Computed values

Crystal; Symmetry; Method; Mean separation ⟨d⟩ between ruthenium and its 6 closest neighbors [Å]; Mean separation ⟨d⟩ between osmium and its 6 closest neighbors [Å]
Mg2OsRuO8; #3; r2SCAN meta-GGA; 1.954; 1.887